Compound  Space group  Case  Functional  Remark  Result
alpha-alumina  R3̄c  substitutional As impurity at the O site, in its lowest form at each charge  DFT-HSE06  not checked against measurements  (0/-) CTL above the VBM 4.66 eV; pressure derivative of the (0/-1) level position above the valence-band maximum 19 meV/GPa; d(E_C − E_T)/dp, 0/-1 level 32 meV/GPa
rhombohedral barium titanate  -  F interstitial  DFT-HSE06  a lower state may be missing; the host's gap is unsure; the guest may have taken a host atom's site; this method missed its lab check  (2+/+) CTL above the VBM 0.88 eV; (2+/+) CTL below the CBM 3.40 eV
an adatom of Hf on free-standing monolayer 2H-MoSe2  -  -  r²SCAN+rVV10  the same atoms are lower as another defect; such values missed their lab check  (+/0) CTL above the VBM 0.84 eV; (+/0) CTL below the CBM 0.73 eV; charge-state transition energy E(+1/0) on the absolute vacuum scale -4.74 eV; (0/-) CTL above the VBM 1.60 eV; (0/-) CTL below the CBM -0.03 eV; charge-state transition energy E(0/-1) on the absolute vacuum scale -3.98 eV
wurtzite aluminum nitride  P6₃mc  Ge-C pair (Ge_Al–C_N), in its lowest form at each charge  DD-r²SCAN  not checked against measurements  (0/2-) CTL above the VBM 6.03 eV; pressure derivative of the (0/-2) level position above the valence-band maximum 26 meV/GPa; d(E_C − E_T)/dp, 0/-2 level 18 meV/GPa
As₂Se₃ (arsenic triselenide)  C2/m  O interstitial  DD-RSH-CAM  a lower state may be missing; this method missed its lab check  (0/2-) CTL above the VBM 0.50 eV; (0/2-) CTL below the CBM 0.44 eV
ordered Ge₀.₂₅Si₀.₇₅  P4̄m2  substitutional vanadium impurity at the Ge site, an ordered alloy  r²SCAN with HSE06 band edges  less sure for a partly filled d or f shell; this method missed its lab check  (0/-) CTL above the VBM 0.21 eV; (0/-) CTL below the CBM 0.71 eV
ordered Hf₀.₅Zr₀.₅O₂  P2₁  substitutional B impurity at the O site, an ordered alloy, on the 2a site with 2 Zr + 1 Hf + 1 O neighbours at a mean 2.21 Å  DD-RSH-CAM  a charge may not be stable  (3+/2+) CTL above the VBM 4.50 eV; (3+/2+) CTL below the CBM 2.24 eV; (2+/+) CTL above the VBM 4.53 eV; (2+/+) CTL below the CBM 2.21 eV
tetragonal zirconia  -  F interstitial  DFT-HSE06  a lower state may be missing; the host's gap may be too narrow; this method missed its lab check  (3+/+) CTL above the VBM 1.63 eV; (3+/+) CTL below the CBM 4.11 eV; (+/-) CTL above the VBM 2.14 eV; (+/-) CTL below the CBM 3.60 eV
Si on Te's site in free-standing monolayer 2H-MoTe2  -  -  r²SCAN+rVV10 with spin–orbit coupling  such values missed their lab check  (0/-) CTL above the VBM 1.03 eV; (0/-) CTL below the CBM 0.01 eV; charge-state transition energy E(0/-1) on the absolute vacuum scale -3.92 eV
single Cu atom adsorbed on a suspended 2H-WSe₂ monolayer  -  -  r²SCAN+rVV10  such values missed their lab check  (+/0) CTL above the VBM 0.91 eV; (+/0) CTL below the CBM 0.79 eV; charge-state transition energy E(+1/0) on the absolute vacuum scale -4.43 eV; (0/-) CTL above the VBM 1.93 eV; (0/-) CTL below the CBM -0.23 eV; charge-state transition energy E(0/-1) on the absolute vacuum scale -3.41 eV
1T-HfS2  P-3m1  Sn on S's site  DD-RSH-CAM  -  (2+/0) CTL above the VBM 1.56 eV; (2+/0) CTL below the CBM 0.48 eV
beta-gallium oxide  C2/m  vacant Ga site, on the Ga site with 4 O neighbours at a mean 1.84 Å, net spin 1 μB at charge -2 and 0 μB at charge -3, in a metastable form at charge -3  DFT-r2SCAN  one charge is never the lowest (negative U); this method missed its lab check  (2-/3-) CTL above the VBM 1.47 eV; (2-/3-) CTL below the CBM 1.55 eV
adatom of Cl on free-standing puckered monolayer SnS  -  -  r²SCAN+rVV10 with spin–orbit coupling  such values missed their lab check  (+/-) CTL above the VBM 0.60 eV; (+/-) CTL below the CBM 1.18 eV; charge-state transition energy E(+1/-1) on the absolute vacuum scale -4.36 eV
Al₇BN₈  Cm  substitutional Sb impurity at the Al site, an ordered alloy, on the 4b site with 4 N neighbours at a mean 1.90 Å  G₀W₀@r²SCAN + r²SCAN relaxation energies  a charge may not be stable; the carriers may be the host's own; the host's gap may be too narrow; not converged with the cell's size; not checked against measurements  (2-/3-) CTL above the VBM 5.46 eV
HfO2  P42/nmc  interstitial Ni  DFT-HSE06  a lower state may be missing; less sure for a partly filled d or f shell; a charge may not be stable; the host's gap may be too narrow; this method missed its lab check  (4+/3+) CTL above the VBM 1.44 eV; (4+/3+) CTL below the CBM 4.88 eV; (3+/2+) CTL above the VBM 1.44 eV; (3+/2+) CTL below the CBM 4.87 eV
an extra Ga atom in organosilicate glass (SiCOH) with CH2 as a quarter of its bridges  -  mean over cells' lowest sites  r²SCAN+rVV10 on r²SCAN geometries  not checked against measurements; the glass is a bond-switching model; inside a band  (3+/+) CTL above the VBM -0.31 eV